With r2SCAN, we obtain for triclinic Ir8NbTa3 (#1) a mean interatomic distance between niobium and its 12 nearest neighbouring atoms of 2.809 angstrom.
With PBEsol, we obtain for an aluminum dopant on a tin site (next to 4 S and 2 Se) in monoclinic Pb2S3SeSn2 (#6) (1 of 8 replaced) an energy of substitution of -0.23 eV.
Calculations on a neutral zinc vacancy (site 3 of 3) in orthorhombic AuSr4Zn3 (#25) (simulation box of 32 atoms) with r2SCAN yield a maximum host-atom displacement Δr_max of 0.156 angstrom.
Calculations on monoclinic Si11Sn (#6) with PBEsol yield a calculated energy separation between the highest filled and lowest empty states of 0.160 eV.
With PBEsol, we obtain for the (100) surface plane of tetragonal Cl5Fr2MoO (#107) (slab thickness = 7.3 Å) a largest atomic spin magnetic moment of 0.442 μB.
With r²SCAN+D3(BJ), we obtain for a chlorine dopant on a sulfur site (next to 2 Ac, 1 La and 3 Rb) in monoclinic AcLaRb2S4 (#10) (1 of 16 replaced) an energy of substitution of 0.59 eV.
Calculations on the (100) surface plane of tetragonal AsGaIn4Sb4 (#119) (slab thickness = 9.0 Å) with r2SCAN yield a mean nearest-neighbour distance of 2.723 angstrom, a z_max − z_min of the slab's atomic positions of 7.848 angstrom and a minimum interatomic distance of 2.617 angstrom.
With PET-OMAD-S (machine-learned potential), we obtain for the (001) surface plane of cubic Nb4Se8Sn (#216) (slab thickness = 15.8 Å) a surface energy γ of 0.32 J m-2.
Calculations on the (010) surface plane of monoclinic Cl2Cs (#12) (slab thickness = 11.8 Å) with PBEsol yield a surface energy γ of 0.25 J m-2.
Calculations on the (10-10) surface plane of hexagonal Ga3Pd2RhSc3 (#189) (slab thickness = 6.3 Å) with PBEsol yield a surface energy γ of 1.80 J m-2.
Calculations on TaFeB4 (P6/mmm) with r²SCAN+rVV10 (remark: doubtful: it includes the strain energy of another functional's geometry) yield a formation energy of -0.35 eV/atom.
Calculations on tetragonal GeHf2 (#140) with SOGGA yield an average DOS within approximately ±0.4 eV of the Fermi level of 0.438 states/eV per atom.